First-principles data

Formula; Symmetry; System; Functional; Volume per atom [Å3/atom]
In2SeS; P3m1, #156; -; r2SCAN+D3(BJ); 28
Zn2Cd3Te5; R3m, #160; +1.5% uniaxial strain along [11-20]; DFT-HSE06; 33